Simulation summary

compound, symmetry, system, method, electronic DOS in a window of about ±0.2 eV centered on the Fermi energy [states/eV per atom]
Hf2Nb2B3, C2/m, +1% biaxial strain in the (001) plane, optPBE-vdW, 0.478